When Li substituting for Mg in MgYAlGe2 (P3m1) (25% Li) is calculated with DFT-LDA, the average DOS within approximately ±0.4 eV of the Fermi level is 0.229 states/eV per atom.
We ran r2SCAN-L on Cu1 Pd12 Sn6 (R-3) and found that its average DOS within approximately ±0.4 eV of the Fermi level is 0.371 states/eV per atom.
We ran vdW-DF3-opt1 on an Ir-for-Si substitution (IrSi) in CaF2-type CoSi2 (1 in 32) and found that its average DOS within approximately ±0.4 eV of the Fermi level is 0.368 states/eV per atom.
When B1 In1 Ir3 (Pm-3m) is calculated with DFT-LDA, the average DOS within approximately ±0.4 eV of the Fermi level is 0.414 states/eV per atom.
When a neutral N vacancy defect (VN) in Hf2AlN MAX phase (32-atom cell) is calculated with r2SCAN+SOC, the average DOS within approximately ±0.4 eV of the Fermi level is 0.427 states/eV per atom.
When a Mg-for-Ga substitution (MgGa) (site 1 of 3) in Al5 As1 Ga3 N7 (Cm) (1 in 6) is calculated with r2SCAN+SOC, the average DOS within approximately ±0.4 eV of the Fermi level is 0.023 states/eV per atom.
We ran DFT (PBEsol) on rock-salt YTe and found that its average DOS within approximately ±0.4 eV of the Fermi level is 0.536 states/eV per atom.
We ran vdW-DF-C09 on TaN (P-62m) and found that its average DOS within approximately ±0.4 eV of the Fermi level is 0.115 states/eV per atom.